compound  space group  theory  theoretical bandgap energy [eV]
PtRhAl2  I4/mmm, #139  PBEsol+DMFT  0.00